When Mg 2-atom cluster on dimerized Si(100)-(2×1) carrying a single H on every dimer atom (lowest heaped or upright form) is calculated with r²SCAN+rVV10, the smallest Mg-Mg separation within the cluster is 3.10 Å, the distance to the nearest surface H atom is 2.90 Å, the Bader net charge on the supported cluster (positive = electron-deficient) is 0.80 e, the m_s of the cluster (Hirshfeld, net) is 0.0 μ_B and the cluster–support adhesion energy, E_adh (gas-phase cluster fixed in the adsorbed geometry as reference, positive for binding) is 0.67 eV.